Compound  Space group  Case  Method  Remark  Result
an O vacancy in amorphous In-Ga-Zn oxide (In:Ga:Zn = 1:2:1)  -  171-atom sample no. 5  DD-PBE0  a learned potential made the glass; not checked against measurements; corrected for the glass's own relaxation  defect level +2/0 below EC (positive = below the CBM), with each charge state at its minimum-energy site 0.71 eV
amorphous InGaZnO₄ surface model (OH coverage = 6.9 nm⁻²)  -  band of the Ga-O stretch of OH bonded to Ga (the higher in wavenumber of 2 such; one mode per cell), 1.2 nm² cell  rev-vdW-DF2  such values missed their lab check in r2SCAN+rVV10; one small patch, and a learned potential made the glass  harmonic frequency ω 640 cm⁻¹
densified amorphous SiO2  -  one Kr atom  r2SCAN on r2SCAN+rVV10 geometries  not checked against measurements; the glass is a bond-switching model  median over 5 cells of the minimum solution energy (relative to the free gas, negative if bound) 0.56 eV
asymmetric 30.0° tilt grain boundary about [0001], (1 -2 1 0)/(1 -1 0 0) in hcp Ru  -  -  DFT-r2SCAN  -  interfacial excess volume per unit area 0.32 Å; closest Ru-Ru approach 2.37 Å
β-Si3N4(0001) with 6.0 NH2 and 6.0 NH per nm²  -  reaction N-MoF5* + NH3 → N-MoF4(NH2)* + HF (co-reactant's ligand exchange; following N-H* + MoF6 → N-MoF5* + HF; the grafted Mo is bonded to one N of the surface; one surface proton has also moved), 1.50 nm² cell  ωB97M-V//r2SCAN+rVV10  r2SCAN+rVV10 missed its lab check on barriers; the saddle may be that of another motion  energy barrier measured from the adsorbed state 0.78 eV; energy of the transition state above the separated reactants 0.21 eV; ΔE‡_rev (adsorbed products) 0.17 eV; overall barrier height, largest energy difference between any state and a later, higher one, counting desorption 1.11 eV
otherwise hydrogen-terminated 4H-SiC(0001) surface  -  band of the Si-H stretch of SiH bonded to three C (one mode per cell) at the reacting site before the step Cl* + H* → HCl(g) (at two neighbouring top atoms (Si-Cl and Si-H)), 1.0 nm² cell  rev-vdW-DF2  not checked against measurements  integrated IR absorption intensity per cell, polarised along the surface normal 11 km/mol
α-aluminum(III) oxide  -  Hᵢ-Hᵢ associate, charge +1, spin 1/2, about C1 symmetry, nucleus: O with 1 H at 1.06 Å and 4 Al at 1.91 to 2.15 Å, 2.14 Å from the atom with the most spin  PBEsol on HSE06 geometries  this charge is never the stable one  isotropic hyperfine parameter a for ¹⁷O -48.2 MHz; ¹⁷O axial hyperfine parameter b with A∥ = a + 2b -17.4 MHz; ¹⁷O NQCC -4.07 MHz; N↑ − N↓ in the atom's Voronoi cell 0.097 electrons
polar dissociation of an isolated NiI(NH₂) molecule to Ni(NH₂)⁺ and I⁻ by electron impact  -  -  ωB97M-V//ωB97X-D3(BJ)  not checked against measurements  0 K thermochemical threshold energy 7.55 eV
the gas-phase dissociative ionization e⁻ + TiCl2I → TiClI⁺ + Cl + 2 e⁻  -  -  r2SCAN-D4//ωB97X-D3(BJ)  not checked against measurements  0 K thermochemical threshold energy 12.40 eV
bare Si(100), with buckled dimers (p(2×2))  -  band of the N-C stretch of CH2 bonded to C and N (mixed with the N-C stretch of CH3 bonded to N; the higher in wavenumber of 2 such; 2 modes per cell) at the reacting site after the step Hf(NEtMe)4 → Hf(NEtMe)3* + NEtMe*, 1.2 nm² cell  DFT-PBEsol  not checked against measurements; the product may have lower forms; rough, from few k-points  per-cell infrared absorption intensity summed over x and y in the surface plane 190 km/mol
isolated ZnO(11-20) slab of 10 cation planes built from the P6_3mc wurtzite phase  -  with 3 HF taken up on each face per 29 Å² cell  r2SCAN+rVV10  the same calculation in HSE06 missed its lab check; sensitive to the arrangement of H; the k-mesh can miss a band edge  ionisation energy from the bulk band edge (mean of both faces) 6.81 eV
free-standing (111) slab of polar orthorhombic (Pca21) HfO₂ with 5 cation layers  -  polar axis c, 1×2 cell, with 3 × (F⁻ added on the positive face and O replaced by F on the negative face) per 90 Å² cell  PBEsol on r2SCAN+rVV10 geometries  not checked against measurements; includes the effect of the field from its faces' net charge  surface excess energy per unit area, averaged over the top and bottom surfaces and referenced to the crystal and free HF and H₂O at 0 K 0.686 J/m^2; energy with respect to the bulk monoclinic (P21/c) phase and isolated HF and H₂O molecules at 0 K 252.4 meV per cation; energy of reaction of HF with the clean slab to give surface charges and H₂O, per charge pair (negative if downhill) -2.751 eV
gaseous Al(vinyl)Cl⁺  -  singlet, cation of: chloro(vinyl)aluminium  ωB97X-D3(BJ)  -  Al–C distance (center to ligand) 1.881 Å; interatomic distance d(Al-Cl) 2.007 Å; C–Al–Cl interatomic angle 178 °
tetragonal (P42/nmc) Hf₀.₅Zr₀.₅O₂ co-doped with 12.5 at.% Ga and 12.5 at.% Ta (cation basis)  -  stress-free, one quasi-random Hf12Zr12Ga4Ta4O64 cell  DFT-r2SCAN  the same calculation in r2SCAN+rVV10 missed its lab check; the tetragonal cell is distorted, and is tetragonal only on average; the cell is held, and may deform if free; linear only in small fields  average clamped static dielectric constant 44.5; minimum principal value of the static relative permittivity tensor at fixed strain 18.2; ε2^S (static, ε1^S ≤ ε2^S ≤ ε3^S, principal values) 46.5; largest eigenvalue of the static dielectric tensor at fixed strain 68.8
Ti:ZrO₂ in the antipolar Pbca phase, 3.12 cation% Ti  -  stress-free, one quasi-random Zr31TiO64 cell  r2SCAN+rVV10  -  effective coordination number of Ti 6.4; average bond length of Ti 2.045 Å; effective coordination number of Zr 6.8; average bond length of Zr 2.148 Å; effective coordination number of O 3.4; average bond length of O 2.142 Å
Si–H bond cleavage in SiF₃-H by OH⁻ in aqueous solution  -  3 further explicit waters, etchant at 1 mol/L, an alternative to the lowest path found, associative path  PBE0-D3(BJ)/SMD//B3LYP-D4  this method missed its lab check; rough, as a constrained structure stands in for a saddle  Gibbs energy of activation at 25 °C taken as the largest increase from the reactants or any preceding minimum 92.1 kJ/mol
bare TiN(100) surface  -  MoCl5 adsorbed on a full inhibitor layer of 3-hexyne (bound by hexyne → C6H9* + ½ H2; 2.8 per nm²), less one molecule per cell,, 1.78 nm² cell  r2SCAN+rVV10  not checked against measurements; its electronic state is in doubt  molecular adsorption energy, E(surface + molecule) − E(surface) − E(molecule) -5.36 eV
C  Fd-3m  Si on C's site at the intrinsic stacking fault on (111), charge 0  r2SCAN (VASP)  not checked against measurements  E_seg at the site nearest the fault plane, negative for binding -0.397 eV; change in fault energy per 1% of sites, estimated for a dilute random solid solution -13.1 mJ/m²
self-trapped hole center in the peroxide configuration (q = +2) in amorphous In-Ga-Zn oxide (2:1:1 cation ratio)  -  on atoms within a few Å of an O site at the top of the valence band, originally bonded to Zn at 1.98 Å, In at 2.15 Å, In at 2.17 Å, In at 2.32 Å  DFT-r2SCAN  a learned potential made the glass; not checked against measurements, and a related check on crystals missed; a single hole may be bound too weakly; one site in one model; a lower form of another sort isn't counted  charge-state transition level (+1/+2) under the CBM 0.56 eV; charge-state transition level (+1/+2) referenced to the VBM 0.52 eV
zinc-blende Si₀.₅Ge₀.₅  -  Bᵢ defect, an ordered alloy, net spin 1 μB at charge 0 and 0 μB at charge -1, in a metastable form at charge 0  HISS  one charge is never the lowest (negative U); from an extrapolated curve; such barriers missed their lab check, and real ones can be far lower  classical barrier for electron capture at charge state 0 (configuration-coordinate diagram) 0.06 eV
bare Ge(100) slab with p(2×2) dimer buckling  -  surface Ge atom (bonded to 3 Ge, and to F of the adsorbate; 0.6 Å below the adsorbate-free surface's top heavy atom) beside reacted XeF2 (split into Xe (with no bond to the surface) and 2 × F (on Ge)), coverage 0.78 per nm²  r2SCAN ΔSCF on r2SCAN+rVV10 geometries  its lab check passed, but had no case like this; a 3p hole stands in for the 3d one; other products may be lower  BE(Ge 3d5/2) relative to E_vac of the surface prior to adsorption (single-line experimental calibration) 34.51 eV; Ge 3d5/2 binding energy shift relative to the substrate peak 0.71 eV; initial-state contribution to the Ge 3d5/2 core-level shift relative to the substrate peak 0.47 eV; Ge 3d5/2 core-level shift from the substrate line (final-state part only) 0.24 eV
gaseous (CH3)2NCH2C(CH3)OH  -  -  ωB97M-V//ωB97X-D3(BJ)  not checked against measurements; the ion is at best metastable  EA (adiabatic) -0.08 eV
wurtzite AlN with Er on 16.7% of the cation sites  -  stress-free, one quasi-random Al40Er8N48 cell, uniform polarization reversal through the layered hexagonal structure  DFT (LDA)  not checked against measurements  energy barrier for polarization reversal 185.7 meV per formula unit; ΔE between final and initial polarization states, E_final − E_initial, with dopants kept on their original sites 4.1 meV per formula unit; Ps = ΔP/2 along the c axis 121.6 μC/cm²
C5H4Et adsorbed on Rh(211)  -  1.07 nm² cell  optB88-vdW//rev-vdW-DF2  not checked against measurements; a forced packing, past saturation  E_f per adsorbate at 4.7 nm⁻² (average, referenced to CH₄(g) and H₂(g)) 6.31 eV